1. first intermediate in the aqueous cleavage of the Nb-O bond of NbO(OH)2-ONbO(OH)2 (a cluster model of Nb2O5) by H2O2 (keeping its O-O bond), 3 further explicit waters, etchant at 1 mol/L, a path on which the metal first binds the new group; at this point: with the bond whole and a new group other than water on the metal: B3LYP-D4/C-PCM Nb–O_LG distance (LG: leaving group) 2.142 Å
2. NH2/NH-terminated amorphous Si3N4 (4.3 NH2/nm², 4.3 NH/nm²), reaction tBuCOOH → O2CtBu* + H* (by O-H scission, opening one of the surface's Si-N bonds; tBuCOOH = pivalic acid), 1.16 nm² cell, gas at 10 Pa: transition-state theory on ωB97M-V//r2SCAN+rVV10 (remark: r2SCAN+rVV10 missed its lab check on sticking probabilities; its edge-sharing tetrahedra may be unusually reactive; one patch of a glass that a learned potential made; the slab has a lower form) Arrhenius activation energy of the reaction from the adsorbed state at 250 °C 0.42 eV, log10 of the first-order rate constant for reaction of the adsorbed species, in s⁻¹, at 250 °C 8.3, log10 of the rate constant of the reverse reaction in s⁻¹ at 250 °C 4.6, log10 of the site-normalised forward rate (s⁻¹) at 250 °C, reverse step neglected 3.8
3. Al(CH3CH(CH2)CH3)3I* → Al(CH3CH(CH2)CH3)3* + I* on the Al-terminated γ-TiAl(110) surface: optB88-vdW//rev-vdW-DF2 (remark: this method puts whole depositions too far uphill) reaction energy at infinite separation of the adsorbed species 0.14 eV
4. monoclinic HfO2 (P21/c), Nb on Hf's site: HSE06 (remark: less sure for a partly filled d or f shell; the host's gap may be too narrow; this method missed its lab check) (+1/0) level relative to the valence band maximum 3.75 eV, (+1/0) level's depth below the conduction band minimum 1.94 eV, (0/−1) level relative to the valence band maximum 4.51 eV, (0/−1) level's depth below the conduction band minimum 1.17 eV